Computed values

ωB97X-D3(BJ) predicts that the gas-phase oxidative addition RhCp + HCl → RhHCpCl has a chlorine–hydrogen distance across the broken bond in the product of 2.66 Å, a Mayer bond order between the formerly bonded Cl and H atoms in the product of 0.03, an interatomic distance R(Rh-Cl) of the newly created bond in the product of 2.25 Å, a Rh–Cl Mayer bond order in the product (new bond) of 0.88, an interatomic distance R(Rh-H) of the newly created bond in the product of 1.55 Å and a Rh–H Mayer bond order in the product (new bond) of 0.91.